Calculated properties

According to r2SCAN, Ba5(O2)4(OH)2 (space group P1) has a bulk modulus of 64 GPa.